First-principles data

| crystal | system | functional | remark | result |
|---|---|---|---|---|
| unsupported (100) nanosheet comprising 6 cationic layers of orthorhombic Pca21-ZrO2 | c is the polar axis, O adatoms bound as peroxide, 1 per 26 Å² on each surface | one-shot HSE06 on r2SCAN+rVV10 orbitals and geometries | this method missed its lab check; it may have no barrier to the lower form; only metastable; the k-mesh can miss a band edge | E_vac − E_VBM(bulk) averaged over both surfaces 8.43 eV |
| unsupported (111) nanosheet comprising 2 cationic layers of orthorhombic Pca21-Hf0.5Zr0.5O2 | polar axis along c, alternating Hf and Zr planes, 4 H2O adsorbed on each surface and 1 H⁺ transferred from the positive to the negative surface per 45 Å² cell | r2SCAN+rVV10 | not checked against measurements; some molecules are loosely bound and turn easily; sensitive to the arrangement of H; the k-mesh can miss a band edge | ionization potential (IP) on the positive-polarization side 6.22 eV; ionisation potential at the negatively polarised face 5.19 eV |
| unsupported (110) nanosheet comprising 8 cationic layers of orthorhombic Pca21-HfO2 | bulk spontaneous polarization along [001], 2×1 surface supercell, clean faces | one-shot HSE06 on r2SCAN+rVV10 orbitals and geometries | not checked against measurements; the k-mesh can miss a band edge | ionization energy averaged over both surfaces 6.61 eV; electron affinity χ (two-surface average) 1.38 eV; calculated band gap (counting any surface states) 5.22 eV |